{"formula": "amorphous In-Ga-Zn oxide (In:Ga:Zn = 1:2:1)", "case": "O atom (bonded to 2 Ga and 1 Zn at 1.84 to 2.02 Å), defect-free, quenched sample 6", "xc": "HSE06 on r²SCAN geometries", "remark": "such values missed their lab check; a learned potential made the glass", "NQCC C_Q for ¹⁷O [MHz]": 4.30}
{"formula": "amorphous In-Zn mixed oxide with a molar In-to-Zn ratio of 2:1", "case": "O atom (bonded to 2 In and 2 Zn at 1.97 to 2.23 Å), defect-free quenched configuration #7", "xc": "HSE06 on r²SCAN geometries", "remark": "such values missed their lab check; a learned potential made the glass", "NQCC C_Q for ¹⁷O [MHz]": 2.42}
{"formula": "amorphous In-Ga-Zn oxide (In:Ga:Zn = 2:1:3)", "case": "O atom (bonded to 2 Ga and 1 Zn at 1.82 to 2.01 Å), defect-free, quenched sample 3", "xc": "r²SCAN", "remark": "such values missed their lab check; a learned potential made the glass", "NQCC C_Q for ¹⁷O [MHz]": 5.51, "electric field gradient asymmetry parameter": 0.39}
{"formula": "amorphous In-Ga-Zn oxide (In:Ga:Zn = 1:4:1)", "case": "O atom (bonded to 3 In and 1 Ga; 3.11 Å from the defect) at interstitial H (charge -1; as H on metal; nearest metals In at 1.7 Å, Ga at 2.6 Å, In at 2.7 Å, Ga at 2.8 Å and Zn at 2.8 Å)", "xc": "HSE06 on r²SCAN geometries", "remark": "such values missed their lab check; a learned potential made the glass; usually not the lowest form at this charge", "NQCC C_Q for ¹⁷O [MHz]": -2.86}
{"formula": "amorphous phase of InGaZnO4 (3 K/ps quench)", "case": "O atom (bonded to 1 In, 1 Ga and 1 Zn; 2.82 Å from the defect) at an O vacancy holding one H (charge -1; as H on metal; the missing O was bonded to 1 In, 1 Ga and 1 Zn; nearest metals Zn at 1.7 Å, In at 2.0 Å, Ga at 2.6 Å, Ga at 3.4 Å and Ga at 3.6 Å)", "xc": "r²SCAN", "remark": "such values missed their lab check; a learned potential made the glass; metals trap two of the electrons, and in HSE06 such forms are almost never as stable as charge +1", "NQCC C_Q for ¹⁷O [MHz]": 3.88, "electric field gradient asymmetry parameter": 0.43}
{"formula": "amorphous In-Ga oxide (In:Ga = 2:1)", "case": "O atom (bonded to 4 In; 2.92 Å from the defect) at an O vacancy holding two H (charge +2; as one H on metal and a hydroxyl; the missing O was bonded to 2 In and 2 Ga; nearest metals Ga at 1.8 Å, Ga at 1.9 Å, In at 2.7 Å, In at 3.2 Å and Ga at 3.5 Å)", "xc": "LAK on r²SCAN geometries", "remark": "such values missed their lab check; a learned potential made the glass; includes a lasting rearrangement of the glass", "NQCC C_Q for ¹⁷O [MHz]": 4.11}
{"formula": "amorphous 1:3:2 indium-gallium-zinc oxide", "case": "O atom (bonded to 1 In, 1 Ga and 1 Zn; 3.11 Å from the defect) at an O vacancy (charge 0; the missing O was bonded to 1 In, 1 Ga and 2 Zn; nearest metals In at 1.5 Å, Zn at 1.8 Å, Ga at 2.0 Å, Zn at 2.5 Å and Ga at 3.6 Å)", "xc": "LAK on r²SCAN geometries", "remark": "such values missed their lab check; a learned potential made the glass; the sign means little, as η is near 1", "NQCC C_Q for ¹⁷O [MHz]": -3.99}
{"formula": "amorphous 1:1:2 indium-gallium-zinc oxide", "case": "O atom (bonded to 1 In, 1 Ga and 1 Zn; to 1 In, 1 Ga and 2 Zn without the defect; 3.27 Å from the defect) at an O vacancy holding one H (charge +1; as H on metal; the missing O was bonded to 1 In, 1 Ga and 2 Zn; nearest metals Ga at 1.8 Å, Zn at 2.2 Å, In at 2.5 Å, Zn at 2.9 Å and Ga at 3.2 Å)", "xc": "r²SCAN", "remark": "such values missed their lab check; a learned potential made the glass", "NQCC C_Q for ¹⁷O [MHz]": 5.40, "electric field gradient asymmetry parameter": 0.21}
{"formula": "amorphous 2:3:1 indium-gallium-zinc oxide", "case": "O atom (bonded to 1 In and 2 Ga; 3.63 Å from the defect) at interstitial H (charge +1; as a hydroxyl; nearest metals Ga at 2.4 Å, Ga at 2.5 Å, Ga at 3.2 Å, Ga at 3.2 Å and In at 3.5 Å)", "xc": "LAK on r²SCAN geometries", "remark": "such values missed their lab check; a learned potential made the glass; includes a lasting rearrangement of the glass", "NQCC C_Q for ¹⁷O [MHz]": 5.00}
{"formula": "Ga2O3 with an amorphous structure", "case": "O atom (bonded to 3 Ga; 3.45 Å from the defect) (the higher in coupling of 2 such) at an O vacancy with one H 2.4 Å away (charge -1; as H on metal; the missing O was bonded to 4 Ga; the metals nearest to the vacant site are Ga at 1.2 Å, Ga at 1.5 Å, Ga at 3.2 Å, Ga at 3.4 Å and Ga at 3.4 Å)", "xc": "r²SCAN", "remark": "such values missed their lab check; a learned potential made the glass; metals trap two of the electrons", "NQCC C_Q for ¹⁷O [MHz]": 4.86, "electric field gradient asymmetry parameter": 0.52}
{"formula": "amorphous In-Zn mixed oxide with a molar In-to-Zn ratio of 1:3", "case": "O atom (bonded to 4 Zn; 3.19 Å from the defect) at an O vacancy (charge +2; the missing O was bonded to 1 In and 3 Zn; nearest metals Zn at 2.2 Å, Zn at 2.4 Å, Zn at 2.4 Å, In at 2.6 Å and Zn at 3.1 Å)", "xc": "HSE06 on r²SCAN geometries", "remark": "such values missed their lab check; a learned potential made the glass", "NQCC C_Q for ¹⁷O [MHz]": 3.09}
{"formula": "amorphous In-Ga mixed oxide with a molar In-to-Ga ratio of 1:1", "case": "O atom (bonded to 4 Ga at 1.85 to 2.25 Å), defect-free quenched configuration #5", "xc": "HSE06 on r²SCAN geometries", "remark": "such values missed their lab check; a learned potential made the glass", "NQCC C_Q for ¹⁷O [MHz]": 3.82}